Calculated properties

Formula & Space group & Case & Theory & Remark & Result \\
\hline
rock-salt CsCl & Fm-3m & +2% biaxial strain in the (001) plane & PET-OMAD-S (machine-learned potential) & - & strain energy per atom 3.178 meV/atom; ⟨σ$_∥$⟩ (tension positive) 0.574 GPa \\
ZnHgSeTe & #160 & -4.5% biaxial strain in the (10-10) plane, other dimensions held & GGA-PBEsol & - & strain energy per atom 42.02 meV/atom; ⟨σ$_∥$⟩ (tension positive) -5.015 GPa \\
ordered Mg$_{0.75}$Zn$_{0.25}$O & #215 & -1.5% biaxial strain in the (001) plane, other dimensions held & PBE+D3(BJ) & - & strain energy per atom 4.424 meV/atom; ⟨σ$_∥$⟩ (tension positive) -3.997 GPa \\
2H-CuScO$_2$ & #194 & -3% biaxial strain in the (0001) plane & PET-OMat-S (machine-learned potential) & - & strain energy per atom 17.09 meV/atom; ⟨σ$_∥$⟩ (tension positive) -7.276 GPa \\
ScAlO3 & R3 & -1% biaxial strain in the (0001) plane & GGA-PBEsol & - & strain energy per atom 2.915 meV/atom; ⟨σ$_∥$⟩ (tension positive) -4.545 GPa \\
YAlO$_3$ & #155 & -2% uniaxial strain along [0001] & MACE-MPA-0+D3(BJ) (machine-learned potential) & - & strain energy per atom 2.439 meV/atom; σ$_{uniaxial}$ (tensile > 0) -3.320 GPa \\
MoSSe & P63mc & +0.8% biaxial strain in the (0001) plane & GFN1-xTB (tight binding) & doubtful: it relaxed to a cell whose proportions differ from the given one's by over 8% & strain energy per atom 1.284 meV/atom; ⟨σ$_∥$⟩ (tension positive) 1.327 GPa \\
YSc$_2$AlN$_4$ & #12 & -1% biaxial strain in the (100) plane & PET-OMat-S (machine-learned potential) & - & strain energy per atom 3.058 meV/atom; ⟨σ$_∥$⟩ (tension positive) -4.241 GPa \\
Ba$_3$Sn$_2$TiO$_9$ & #123 & +1.6% biaxial strain in the (100) plane & GGA-PBEsol & - & strain energy per atom 6.344 meV/atom; ⟨σ$_∥$⟩ (tension positive) 4.818 GPa \\
Sn3GeTe4 & R3m & -3.6% uniaxial strain along [11-20] & GGA-PBEsol & - & strain energy per atom 6.430 meV/atom; σ$_{uniaxial}$ (tensile > 0) -1.813 GPa \\
Ba$_3$HfTi$_2$O$_9$ & #123 & +2% uniaxial strain along [001], other dimensions held & MACE-MPA-0 (machine-learned potential) & - & strain energy per atom 4.688 meV/atom; σ$_{uniaxial}$ (tensile > 0) 5.286 GPa \\
3R-CuAlO$_2$ & - & +2.4% biaxial strain in the (0001) plane, other dimensions held & GGA-PBE & - & strain energy per atom 11.79 meV/atom; ⟨σ$_∥$⟩ (tension positive) 7.635 GPa \\
ordered PbS$_{0.5}$Se$_{0.5}$ & #166 & +4.5% biaxial strain in the (0001) plane, other dimensions held & GGA-PBE & - & strain energy per atom 36.09 meV/atom; ⟨σ$_∥$⟩ (tension positive) 4.151 GPa \\
ordered Sn$_{0.5}$Si$_{0.5}$O$_2$ & #31 & +2.4% biaxial strain in the (001) plane, other dimensions held & GGA-PBE & - & strain energy per atom 17.02 meV/atom; ⟨σ$_∥$⟩ (tension positive) 10.98 GPa \\
AlN & #216 & +1.6% biaxial strain in the (110) plane, other dimensions held & PET-OMAD-S (machine-learned potential) & - & strain energy per atom 7.742 meV/atom; ⟨σ$_∥$⟩ (tension positive) 7.205 GPa \\
wurtzite InN & P63mc & +1.5% uniaxial strain along [0001] & GFN1-xTB (tight binding) & - & strain energy per atom 1.220 meV/atom; σ$_{uniaxial}$ (tensile > 0) 1.514 GPa \\